{"formula": "HF2⁻ attack on a SiH3-SnH3 cluster representing SiGeSn with Si–Sn bond rupture in aqueous medium", "case": "plus 3 explicit H2O, etchant conc. 1 M, proceeding associatively", "xc": "ωB97M-V/C-PCM//B3LYP-D4", "remark": "this method missed its lab check", "reactant-complex free energy at 25 °C, referenced to the free reactants [kJ mol⁻¹]": 38.5, "G_rel of the 1st TS (forming Si–F bond, 25 °C, zero at separated reactants) [kJ mol⁻¹]": 53.3, "ΔG(INT1, adduct) at 25 °C relative to separated reactants [kJ mol⁻¹]": 34.0, "relative Gibbs energy ΔG of INT2 (bond cleaved, incoming group bound to the central atom, 25 °C, separated reactants as zero) [kJ mol⁻¹]": 38.2, "relative Gibbs energy of IM3 at 25 °C (bond broken, new group bound to the center, separated reactants = 0) [kJ mol⁻¹]": 31.3, "ΔG(TS4) vs. separated reactants (H transfer, 25 °C) [kJ mol⁻¹]": 37.5}